Computed values

Os (P6₃/mmc), substrate-free layer, 4.97 nm thick, parallel to the (0001) plane, 23 ML, T = 300 K, I ∥ [11-20], atomic-sphere projection by r2SCAN → fraction of the ballistic conductance carried by surface states (more than 75% of their weight within 5 Å of the surface) 5 %
NiSi₂ (Fm-3m), substrate-free layer, 4.04 nm thick, parallel to the (111) plane, 39 atomic planes, both surfaces ending in Si 0.78 Å above the adjacent Ni plane as cut, current in the [10-1] direction at 300 K, from atomic-sphere projections by r2SCAN → fraction of the ballistic conductance carried by surface states (more than 75% of their weight within 5 Å of the surface) 11 %
W (Im-3m), free-standing 4.04 nm thick (110) film, 18 atomic layers, 300 K, current along [1-1-1], by projection on atomic spheres by r2SCAN → fraction of the ballistic conductance carried by surface states (more than 75% of their weight within 5 Å of the surface) 16 %
CoSi2 (Fm-3m), free-standing 3.07 nm thick (111) film, 30 atomic layers, both faces Si-terminated and cut 0.77 Å above the next Co layer, with 8.2 N atoms/nm² adsorbed in an ordered layer on the top face, 300 K, current along [10-1], by projection on atomic spheres by r2SCAN (remark: the adsorbed layer is unstable against desorbing as molecules) → fraction of the ballistic conductance carried by surface states (more than 75% of their weight within 5 Å of the surface) 4 %